Simulation summary

We ran GGA-PBEsol on a (100) slab of RbO₈ (space group C2/m) (7.0 Å thick layer) and found that its work function is 4.88 eV. When a neutral Nb-on-Hf antisite (site 1 of 3) in Hf3NbC2Si2 (space group P3m1) (32-atom cell) is calculated with HSE, the DOS within ~0.4 eV of E_F is 0.326 states/eV per atom. When a (112̄0) thin film of CoPt₂Ni₂Si₄ (~8 Å thick, outermost Co replaced by Ir) is calculated with LDA, the work function is 5.05 eV. When Sc4In2AlN7 (space group Imm2) is calculated with r²SCAN, the lattice parameter along the a axis is 3.176 Å, the unit cell dimension b is 4.522 Å and the c is 22.10 Å. When HfTiZr₈In₂ (space group C2/m) is calculated with HISS, the volume is 22.4 Å³ per atom. When Sr₃Zn₂Sn₂ (space group Immm) is calculated with PET-OMat-S (machine-learned potential), the volume is 31.6 Å³ per atom. We ran GGA-PBEsol on TiPtAu (space group P4/nmm) and found that its softest optical mode frequency at q = 0 (negative if unstable) is 66.83 1/cm. We ran GGA-PBEsol on Y₂FeAl₂Ga₄ (space group I4/mmm) and found that its mixing enthalpy with respect to Fm3̄m Y₂FeGa₆ and Fm3̄m Y₂FeAl₆ is -0.292 meV atom⁻¹. When the (010) surface of Au7Zn2Ga2 (space group Imm2) (18.5 Å film) is calculated with HISS (remark: doubtful: it includes the strain energy of another functional's geometry), the specific surface energy is 0.67 J/m2. When a neutral H interstitial in AlB2-type BaGa2 (space group P6/mmm) (24-atom cell) is calculated with r²SCAN, the DOS within ~0.4 eV of E_F is 0.481 states/eV per atom. We ran GGA-PBEsol on a neutral B vacancy (site 1 of 2) in ErAl3B4O12 (space group R32) (40-atom cell) and found that its average outward displacement of the defect's nearest neighbors is 0.018 Å and its maximum host-atom displacement is 0.033 Å. We ran HSE on Pt substituting for Pd in TaPd (space group P4/nmm) (1 in 16) and found that its energy of substitution is -0.66 eV. We ran r²SCAN+D3(BJ) on SnPtS2Te2 (space group P3m1) and found that its lattice parameter along the a axis is 3.833 Å and its c is 11.92 Å. When W₂B (space group I4/mcm) is calculated with vdW-DF-cx, the DOS within ~0.4 eV of E_F is 0.546 states/eV per atom. We ran GGA-PBEsol on a neutral Ga vacancy in NbZn2Ga (space group P4/mmm) (32-atom cell) and found that its DOS within ~0.4 eV of E_F is 0.281 states/eV per atom. When LiCu₂GaS₄ (space group Fmm2) is calculated with GGA-PBEsol, the lattice parameter along the a axis is 7.637 Å, the unit cell dimension b is 7.644 Å, the c is 9.981 Å, the ρ is 3.785 g/cm3, the mean nearest-neighbour (NN) spacing is 2.262 Å and the Li–neighbour distance averaged over the 4 closest atoms is 2.373 Å. When TiNbSi₄ (space group F222) is calculated with PET-MAD-S 1.6 (machine-learned potential), the formation enthalpy is -0.54 eV/atom. We ran LDA on a (101̄0) slab of In₃Sb₂ (space group P3̄m1) (4.2 Å thick layer) and found that its work function is 4.38 eV. We ran HSE on AgHg2GaSeS3 (space group Cm) and found that its formation enthalpy is -0.42 eV/atom. We ran LDA on a neutral Zn vacancy (8-fold site) in CaCu2Zn9 (space group P6/mmm) (36-atom cell) and found that its DOS within ~0.4 eV of E_F is 0.283 states/eV per atom. When a (110) slab of FrTlCl₃ (space group Fm3̄m) (15.6 Å thick layer) is calculated with r²SCAN, the valence band maximum below the vacuum level is 6.30 eV. When BaPbTiNbO6 (space group I4/mmm) is calculated with PBEsol+DMFT, the largest lasting magnetic moment of any d shell in the paramagnetic regime is 0.168 Bohr magnetons, the largest instantaneous d-shell moment m_inst is 1.455 Bohr magnetons and the quasiparticle mass enhancement 1/Z is 1.226. When a (100) slab of SrRuFeGe₂ (space group I4̄m2) (8.2 Å thick layer) is calculated with PBEsol+DMFT, the calculated electronic band gap is 0.00 eV. When Au substituting for Mg (4-fold site) in Mg9Si5 (space group P63/m) (1 in 18) is calculated with HSE12, the DOS within ~0.4 eV of E_F is 0.178 states/eV per atom.